First-principles data

| Crystal | Space group | Case | Theory | Remark | Hole effective mass (harmonic mean over directions) [m_e] |
|---|---|---|---|---|---|
| tetragonal ScTaN₂O | P4mm | at 10 GPa | WC | doubtful | 0.463 |